First-principles data

When an antimony substitutional on carbon in 3C-silicon carbide in F-43m, no. 216 (charge +1, no free-carrier scattering, 1e20 defects/cm³) is calculated with PBEsol (partly with r²SCAN force constants) + T-matrix and Boltzmann transport (remark: the same calculation in r2SCAN missed its lab check on dopants that give free carriers; the defect's scattering is probably a little low; may not be converged in the phonon mesh), the lattice thermal conductivity at 300 K (free paths limited by boundaries to 20 nm) is 28.0 W/(m K), the lattice thermal conductivity at 300 K (free paths limited by boundaries to 100 nm) is 58.7 W/(m K) and the lattice thermal conductivity at 300 K (free paths limited by boundaries to 1000 nm) is 90.6 W/(m K).

We ran r²SCAN + T-matrix and Boltzmann transport on a beryllium substitutional on indium in indium gallium zinc oxide (ZnInGaO4) in R3m, no. 160 (ordered model, charge -1, Be relaxed off the site, no free-carrier scattering, 1e20 defects/cm³) (remark: this method missed its lab check on dopants that give free carriers; the defect's scattering is probably a little low; the real, disordered material conducts heat much less well) and found that its lattice thermal conductivity at 300 K (perpendicular to c) is 21.9 W/(m K) and its lattice thermal conductivity at 300 K (along c) is 17.6 W/(m K).

We ran PBEsol (partly with r²SCAN force constants) + T-matrix and Boltzmann transport on a carbon substitutional on oxygen in alpha-gallium(III) oxide (charge +4, C relaxed off the site, like an interstitial beside a vacancy, no free-carrier scattering, 1e20 defects/cm³, averaged over directions) (remark: the same calculation in r2SCAN missed its lab check on dopants that give free carriers; the defect's scattering is probably a little low) and found that its lattice thermal conductivity at 300 K (with only the defect's force-constant change) is 9.09 W/(m K).

We ran PBEsol (partly with r²SCAN force constants) + T-matrix and Boltzmann transport on B on Mg's site in MgO in Fm-3m (neutral, 1 unpaired electron, B relaxed off the site) (remark: the same calculation in r2SCAN missed its lab check; leaves out scattering by the defect's spin or reorientation) and found that its lattice thermal conductivity at 300 K (1e17 defects/cm³) is 54.2 W/(m K), its lattice thermal conductivity at 300 K (1e18 defects/cm³) is 54.0 W/(m K), its lattice thermal conductivity at 300 K (1e19 defects/cm³) is 51.9 W/(m K), its lattice thermal conductivity at 300 K (1e20 defects/cm³) is 39.7 W/(m K) and its lattice thermal conductivity at 300 K (1e21 defects/cm³) is 20.3 W/(m K).

We ran PBEsol (partly with r²SCAN force constants) + T-matrix and Boltzmann transport on a bromine substitutional on nitrogen in wurtzite aluminum nitride (charge +2, no free-carrier scattering, 1e20 defects/cm³) (remark: the same calculation in r2SCAN missed its lab check on dopants that give free carriers; the defect's scattering is probably a little low) and found that its lattice thermal conductivity at 300 K (perpendicular to c) is 112 W/(m K) and its lattice thermal conductivity at 300 K (along c) is 111 W/(m K).

When an interstitial hydrogen atom in diamond (carbon) (neutral, 1 unpaired electron, 1e20 defects/cm³) is calculated with r²SCAN + T-matrix and Boltzmann transport (remark: this method missed its lab check; leaves out scattering by the defect's spin or reorientation), the lattice thermal conductivity at 300 K (with only the defect's force-constant change, as if it had no mass) is 1250 W/(m K).

We ran HSE06 (partly with r²SCAN force constants) + T-matrix and Boltzmann transport on a phosphorus substitutional on oxygen in sapphire (aluminum oxide) (charge +5, P relaxed off the site, like an interstitial beside a vacancy, no free-carrier scattering, 1e20 defects/cm³, averaged over directions) (remark: the same calculation in r2SCAN missed its lab check on dopants that give free carriers; the defect's scattering is probably a little low) and found that its lattice thermal conductivity at 300 K (free paths limited by boundaries to 20 nm) is 8.76 W/(m K), its lattice thermal conductivity at 300 K (free paths limited by boundaries to 100 nm) is 12.7 W/(m K) and its lattice thermal conductivity at 300 K (free paths limited by boundaries to 1000 nm) is 18.3 W/(m K).

When Te on As's site in zinc-blende GaAs in F-43m (charge +1, no free-carrier scattering, 1e20 defects/cm³) is calculated with r²SCAN + T-matrix and Boltzmann transport (remark: this method missed its lab check on dopants that give free carriers), the lattice thermal conductivity at 300 K (with only the defect's mass change) is 36.4 W/(m K).

We ran r²SCAN + T-matrix and Boltzmann transport on a vacancy on Si's site in zinc blende Ge0.5Si0.5 (ordered model, charge +2, no free-carrier scattering, 1e20 defects/cm³) (remark: this method missed its lab check on dopants that give free carriers; the change in the bonds probably reaches beyond the atoms calculated; the real, disordered material conducts heat much less well; a lower structure may have been missed; this charge state may not be the stable one; rough, as an atom is too loosely held to be harmonic; sensitive to a small gap between the defect's levels) and found that its lattice thermal conductivity at 300 K (free paths limited by boundaries to 20 nm) is 6.33 W/(m K), its lattice thermal conductivity at 300 K (free paths limited by boundaries to 100 nm) is 10.7 W/(m K) and its lattice thermal conductivity at 300 K (free paths limited by boundaries to 1000 nm) is 14.6 W/(m K).

When interstitial H in BN in F-43m (charge +1, no free-carrier scattering, 1e20 defects/cm³) is calculated with PBEsol (partly with r²SCAN force constants) + T-matrix and Boltzmann transport (remark: the same calculation in r2SCAN missed its lab check on dopants that give free carriers; the defect's scattering is probably a little low; from a small supercell, whose images affect the defect strongly; rough, as an atom is too loosely held to be harmonic), the lattice thermal conductivity at 300 K (with only the defect's force-constant change, as if it had no mass) is 496 W/(m K).

We ran PBEsol (partly with r²SCAN force constants) + T-matrix and Boltzmann transport on an interstitial silver atom in c-silicon (charge +1, no free-carrier scattering, 1e20 defects/cm³) (remark: the same calculation in r2SCAN missed its lab check on dopants that give free carriers) and found that its lattice thermal conductivity at 300 K (free paths limited by boundaries to 20 nm) is 11.3 W/(m K), its lattice thermal conductivity at 300 K (free paths limited by boundaries to 100 nm) is 20.4 W/(m K) and its lattice thermal conductivity at 300 K (free paths limited by boundaries to 1000 nm) is 29.6 W/(m K).

We ran HSE06 (partly with r²SCAN force constants) + T-matrix and Boltzmann transport on a lanthanum substitutional on silicon in β-silicon nitride (charge -1, La relaxed off the site, like an interstitial beside a vacancy, no free-carrier scattering, 1e20 defects/cm³, averaged over directions) (remark: the same calculation in r2SCAN missed its lab check on dopants that give free carriers; the defect's scattering is probably a little low; this method makes the pure crystal's conductivity far too high) and found that its lattice thermal conductivity at 300 K (free paths limited by boundaries to 20 nm) is 15.0 W/(m K), its lattice thermal conductivity at 300 K (free paths limited by boundaries to 100 nm) is 25.2 W/(m K) and its lattice thermal conductivity at 300 K (free paths limited by boundaries to 1000 nm) is 36.5 W/(m K).

When a tungsten substitutional on gallium in wurtzite gallium(III) nitride (charge +3, no free-carrier scattering, 1e20 defects/cm³, averaged over directions) is calculated with HSE06 (partly with r²SCAN force constants) + T-matrix and Boltzmann transport (remark: the same calculation in r2SCAN missed its lab check on dopants that give free carriers; the defect's scattering is probably a little low; from a small supercell, whose images affect the defect strongly), the lattice thermal conductivity at 300 K (free paths limited by boundaries to 20 nm) is 13.7 W/(m K), the lattice thermal conductivity at 300 K (free paths limited by boundaries to 100 nm) is 25.4 W/(m K) and the lattice thermal conductivity at 300 K (free paths limited by boundaries to 1000 nm) is 45.3 W/(m K).